First-principles data

Crystal; Case; Theory; Remark; Result
pyridine adsorbed on amorphous Si3N4 with 4.3 NH2 and 4.3 NH per nm²; non-dissociative adsorption, θ = 0.86 nm⁻²; RPBE-D3//r²SCAN+rVV10; "not checked against measurements; one small patch, and a learned potential made the glass; the surface is metastable, as it has a lower form"; E_ads (negative for stable adsorption) -0.65 eV
AlCl3 adsorbed on Cl-terminated Si(100)-(2×1) with one Cl per dimer atom; non-dissociative adsorption, θ = 0.85 nm⁻²; r²SCAN+rVV10; "not checked against measurements; counts from the monomer, though the vapour can be largely dimers"; E_ads (negative for stable adsorption) -0.48 eV
GaMe3 adsorbed on amorphous SiO2 with 4.1 OH per nm²; coverage 0.69 per nm², intact; HSE06-D3//r²SCAN+rVV10; "the same calculation in r2SCAN+rVV10 missed its lab check; one small patch, and a learned potential made the glass; the surface is metastable, as it has a lower form"; E_ads (negative for stable adsorption) -0.73 eV
SiH4/ZrN(100) adsorption system with a bare substrate; non-dissociative adsorption, θ = 0.73 nm⁻²; RPBE; "the same calculation in r2SCAN+rVV10 missed its lab check; the program warned about an electronic state"; E_ads (negative for stable adsorption) -0.23 eV
H2S adsorbed on Ge(100)-(2×1), with one H on each dimer atom; coverage 0.78 per nm², intact; ωB97M-V//r²SCAN+rVV10; not checked against measurements; E_ads (negative for stable adsorption) -0.27 eV
N2 over a complete fcc-hollow H adlayer on Ru(0001); non-dissociative adsorption, θ = 0.99 nm⁻²; vdW-DF2; not checked against measurements; E_ads (negative for stable adsorption) -0.10 eV
H2 adsorption on fluorinated bixbyite In2O3(111), F coverage 10.1 nm⁻²; non-dissociative adsorption, θ = 0.56 nm⁻²; HSE06-D3//r²SCAN+rVV10; "not checked against measurements; one of several forms of this termination"; E_ads (negative for stable adsorption) -0.17 eV
phenol adsorbed on bare Mo(110); non-dissociative adsorption, θ = 0.89 nm⁻²; rev-vdW-DF2; the same calculation in r2SCAN+rVV10 missed its lab check; E_ads (negative for stable adsorption) -2.69 eV
CF3COOH/TiN(100) adsorption system with a bare substrate; non-dissociative adsorption, θ = 0.86 nm⁻²; rev-vdW-DF2; "the same calculation in r2SCAN+rVV10 missed its lab check; at best metastable, as a reacted form is lower in r2SCAN+rVV10"; E_ads (negative for stable adsorption) -1.47 eV
CO + clean bixbyite Y2O3(111) system; non-dissociative adsorption, θ = 0.52 nm⁻²; RPBE-D3//r²SCAN+rVV10; -; E_ads (negative for stable adsorption) -0.36 eV
PO(OMe)3 adsorbed on hydroxylated α-Al2O3(0001), with 15.3 bridging OH per nm²; non-dissociative adsorption, θ = 0.73 nm⁻²; r²SCAN+rVV10; not checked against measurements; E_ads (negative for stable adsorption) -0.84 eV
tmeda adsorbed on Si-terminated CoSi2(111); tmeda: tetramethylethylenediamine; rev-vdW-DF2; this method missed its lab check; "adsorption energy (negative values indicate binding) -1.64 eV; formation energy taking CH4(g), NH3(g) and H2(g) as reference states 4.10 eV"
SiI3N(C(CH3)(NCH3))(CH3) on Co/Si-terminated CoSi(100); -; optB88-vdW//rev-vdW-DF2; "the same calculation in rev-vdW-DF2 missed its lab check; a lower, chelated state may have been missed; some starts fell apart, so it may be short-lived"; "adsorption energy (negative values indicate binding) -2.03 eV; formation energy relative to CH4(g), NH3(g), SiH4(g), HI(g) and H2(g) -0.33 eV"
GaMe3 adsorbed on diamond(100)-(2×1), with one H on each dimer atom; non-dissociative adsorption, θ = 0.99 nm⁻²; HSE06-D3//r²SCAN+rVV10; not checked against measurements; E_ads (negative for stable adsorption) -0.48 eV
EtNH2 adsorbed on bare Rh(111); coverage 1.01 per nm², intact; vdW-DF2; the same calculation in r2SCAN+rVV10 missed its lab check; E_ads (negative for stable adsorption) -1.06 eV
aniline adsorbed on GaN(0001), with NH2 on three in four of the top Ga atoms and NH3 on the rest; non-dissociative adsorption, θ = 0.95 nm⁻²; RPBE-D3//r²SCAN+rVV10; "not checked against measurements; the slab has an unscreened polarization field"; E_ads (negative for stable adsorption) -0.63 eV
Si2H6* on F-precovered Ir(111), 7.8 F nm⁻²; lateral cell area: 1.03 nm²; r²SCAN+rVV10//rev-vdW-DF2; "the same calculation in rev-vdW-DF2 missed its lab check on clean surfaces; an adsorbed state may be short-lived; only a state on top of the layer, and a chemisorbed one may have been missed; it may split as it lands"; adsorption energy (negative values indicate binding) -0.29 eV
HfCp2Me2 adsorbed on hydroxylated monoclinic HfO2(-111), with 2.3 terminal OH and 2.3 bridging OH per nm²; non-dissociative adsorption, θ = 0.76 nm⁻²; RPBE-D3//r²SCAN+rVV10; not checked against measurements; E_ads (negative for stable adsorption) -1.03 eV
octafluorocyclobutane adsorbed on amorphous InGaZnO4 with 6.9 OH per nm²; non-dissociative adsorption, θ = 0.86 nm⁻²; ωB97M-V//r²SCAN+rVV10; "not checked against measurements; one small patch, and a learned potential made the glass; the surface is metastable, as it has a lower form"; E_ads (negative for stable adsorption) -0.56 eV
SiMe3(NHSiMe3) adsorbed on a free monolayer of MoS2; coverage 0.72 per nm², intact; rev-vdW-DF2//r²SCAN+rVV10; not checked against measurements; E_ads (negative for stable adsorption) -0.53 eV
SiH2(NEt2)2 adsorbed on hydroxylated anatase TiO2(001), with 4.7 terminal OH per nm²; non-dissociative adsorption, θ = 0.39 nm⁻²; rev-vdW-DF2//r²SCAN+rVV10; "not checked against measurements; the real surface's reconstruction is left out; at best metastable, as a reacted form is lower in r2SCAN+rVV10"; E_ads (negative for stable adsorption) -0.69 eV
O3 adsorbate on hydroxylated rutile SnO2(110) with surface densities of 4.7 nm⁻² terminal OH and 4.7 nm⁻² bridging OH; non-dissociative adsorption, θ = 0.78 nm⁻²; RPBE-D3//r²SCAN+rVV10; "not checked against measurements; depends on the slab's thickness"; E_ads (negative for stable adsorption) -0.18 eV
HBr-adsorbed hydroxylated m-ZrO2 (-111) surface, 4.5 bridging OH groups/nm²; non-dissociative adsorption, θ = 0.75 nm⁻²; RPA@PBEsol//r²SCAN+rVV10; "not checked against measurements; at best metastable, as a reacted form is lower in r2SCAN+rVV10"; E_ads (negative for stable adsorption) -0.34 eV
SF6 on θ-TaN(0001), clean Ta-terminated slab; non-dissociative adsorption, θ = 1.12 nm⁻²; rev-vdW-DF2; "the same calculation in r2SCAN+rVV10 missed its lab check; the surface is metastable, as it has a lower form; at best metastable, as a reacted form is lower in r2SCAN+rVV10"; E_ads (negative for stable adsorption) -0.18 eV